[DFT (PBEsol)] rhombohedral BaAg₂Ga (space group R3̄m): density of states within about 0.2 eV of the Fermi level = 0.562 states/eV per atom, mean Fermi velocity = 5.575 10⁵ m/s, shear modulus (Hill average) = 18.50 GPa, Young's modulus (Hill average) = 48.90 GPa, elastic constant C11 = 93.40 GPa, elastic constant C12 = 39.68 GPa
[HISS+SOC] Ta2WCO2 (space group Amm2), on the lattice of Ta2WCN2: density of states within about 0.2 eV of the Fermi level = 0.362 states/eV per atom
[BEEF-vdW] Al3Ni2 (space group Immm), -2% biaxial strain in the (100) plane: density of states within about 0.2 eV of the Fermi level = 0.426 states/eV per atom, energy relative to the unstrained cell = 7.840 meV/atom, mean in-plane stress, positive in tension = -4.603 GPa
[DFT (r2SCAN)] tetragonal TiNiSi₄ (space group P4/mmm), -1.6% isotropic strain within the (100) plane: density of states within about 0.2 eV of the Fermi level = 0.345 states/eV per atom, Drude plasma energy (mean over directions) = 3.936 eV, resistivity times mean free path, ρλ (mean over directions) = 16.34 10⁻¹⁶ Ω m², energy relative to the unstrained cell = 7.467 meV/atom, mean in-plane stress, positive in tension = -5.108 GPa
[DFT (PBEsol)] tetragonal Au₃AsTe₄ (space group I4̄2m): density of states within about 0.2 eV of the Fermi level = 0.436 states/eV per atom
[DFT (PBEsol)] hexagonal SrPdCu₄ (space group P6̄m2): density of states within about 0.2 eV of the Fermi level = 0.285 states/eV per atom, shear modulus (Hill average) = 44.60 GPa, Young's modulus (Hill average) = 117.2 GPa, elastic constant C11 = 148.3 GPa, elastic constant C12 = 70.51 GPa, elastic constant C13 = 78.07 GPa
[rev-vdW-DF2] tetragonal LaRu₂SiAs (space group I4mm), at 6 GPa: density of states within about 0.2 eV of the Fermi level = 0.420 states/eV per atom
[OFR2] MnCo2Sn (space group Fm-3m), -3% uniaxial strain along [110]: density of states within about 0.2 eV of the Fermi level = 0.349 states/eV per atom, mean Fermi velocity = 5.197 10⁵ m/s, spin polarisation near the Fermi level = 71.78 %, largest spin moment on one atom = 3.243 μB; vs experimental value: unstrained MnCo2Sn (L2_1, Fm-3m): ordered moment 3.6 μB (for Mn)
[DFT (r2SCAN)] orthorhombic VWIr₂ (space group Cmmm): density of states within about 0.2 eV of the Fermi level = 0.736 states/eV per atom, mean Fermi velocity = 4.991 10⁵ m/s, Drude plasma energy (mean over directions) = 6.943 eV, resistivity times mean free path, ρλ (mean over directions) = 6.601 10⁻¹⁶ Ω m²
[hybrid DFT (HSE06)] ZrIrPdAl (space group F-43m): density of states within about 0.2 eV of the Fermi level = 0.425 states/eV per atom, mean Fermi velocity = 6.028 10⁵ m/s
[TM] NbRu3Si4 (space group R3), on the lattice of NbCo3Si4: density of states within about 0.2 eV of the Fermi level = 0.483 states/eV per atom
[DFT (r2SCAN)] Ir3Au (space group Cmmm): density of states within about 0.2 eV of the Fermi level = 1.376 states/eV per atom, mean Fermi velocity = 3.610 10⁵ m/s, Drude plasma energy (mean over directions) = 7.027 eV, resistivity times mean free path, ρλ (mean over directions) = 5.012 10⁻¹⁶ Ω m²